Computed values

PdNi4Cu4In3 [P3m1], external pressure of 3 GPa by DFT (LDA) => density of states within about 0.4 eV of the Fermi level 0.521 states/eV per atom
rock-salt YS [Fm-3m] by DFT-r2SCAN (remark: without LO-TO splitting) => top optical phonon 291 cm-1
Fe8Sn [I4/mmm] by GAM => density of states within about 0.2 eV of the Fermi level 0.905 states/eV per atom, spin polarisation near the Fermi level -62.19 %, largest spin moment on one atom 2.662 μB
Mg2Mn2S3Se [Cm], +3% uniaxial strain along [001] by SevenNet-0+D3(BJ) (machine-learned potential) => volume 22.7 Å³/atom
Ga2AlB2N5 [R3m] by PET-MAD-S 1.6 (machine-learned potential) => volume 9.0 Å³/atom
inverse Heusler Ti2FeGa [F-43m] by DFT-r2SCAN => volume 13.8 Å³/atom
ZrNb2Ti3Ge2Si [Amm2], -2.4% isotropic strain within the (010) plane by DFT-PBEsol => volume 15.9 Å³/atom
ZrSn2S4Se2 [Cm], under uniaxial strain of +2.4% in the [010] direction, other dimensions fixed by CAM-B3LYP => calculated smallest direct gap 4.328 eV